[r2SCAN meta-GGA] LaAlSi2 (P-3m1), (11-20) surface, 6.2 Å film (remark: doubtful): density of states within about 0.2 eV of the Fermi energy = 0.272 states/eV per atom
[MS2] CaSeO4 (I41/a), neutral Ca vacancy, 24-atom cell: total spin magnetic moment of the cell = 2 μ_B, max. atomic spin moment m_s = 0.332 μ_B